Task: estimate the PBEsol result for Si: the Si(001) surface with 1 C, 1 O and 2 H added, and 1 Si removed, structure 103e7a.
Answer: energy change from the start 0.00 eV